Simulation summary

crystal, symmetry, system, functional, result
tetragonal CeLaCo2Si2, "P4mm, No. 99", -, r²SCAN, largest atomic spin magnetic moment 0.680 μB
GeSe, -, "two-dimensional crystal, -1% biaxial strain in its plane", GLLB-SC, calculated Eg 1.66 eV
tetragonal ScAlN2, "P4/mmm, No. 123", -, LDA, E_form -1.86 eV/atom
WO2, -, two-dimensional crystal, PET-MAD-S 1.6 (machine-learned potential), average two-dimensional elastic modulus E2D 230.9 N/m